hydroxylated wurtzite ZnO(0001), with 5.6 bridging OH per nm², Sn atom (in ClHOSn; bonded to O and Cl, and to 2 O of the surface) of the adsorbed product of the step O-SnCl3* + H2O → O-SnCl2(OH)* + HCl (earlier: SnCl4 binds at O-H and loses Cl as HCl), coverage 0.92 per nm² by r2SCAN ΔSCF on r2SCAN+rVV10 geometries (remark: its lab check passed, but had no case like this; the slab has an unscreened polarization field; the slab's own field lowers the top's lines by roughly 0.2 eV against the substrate's; its calibration, in a metal, may not carry over; the product may have lower forms; less sure, as electrons probably drifted into a level that the hole pulls down) -> Sn 3d5/2 core ionization energy (relative to the vacuum level of the surface with no adsorbate, calibrated using one experimental peak) 490.01 eV
otherwise uncovered (110) surface of GaSb, reaction PH3(g) + CH3* → PH2* + CH4(g) (exchange with a surface group; the molecule's H atom bonds to the surface group's C atom, and the rest of the molecule stays on the surface) at a surface Ga atom, neighbouring Sb site occupied by H, cell area 1.58 nm² by r2SCAN+rVV10 (remark: not checked against measurements) -> activation energy from the adsorbed state 1.25 eV, ETS relative to separated reactants 0.39 eV, activation energy of the reverse reaction starting from the adsorbed products 1.35 eV